Calculated properties

| compound | symmetry | case | method | remark | result |
|---|---|---|---|---|---|
| TiMo3Se8 | P-6m2, No. 187 | I_Se defect (site 2 of 4), 1 in 24 | PET-MAD-S 1.6 (machine-learned potential) | doubtful: it includes the strain energy of another functional's geometry | substitutional energy 1.29 eV |
| GeSiCSn | I212121 | - | HSE | - | calculated widest DOS gap near the Fermi level E_F 0.987 eV; calculated highest occupied to lowest unoccupied eigenvalue gap 0.987 eV |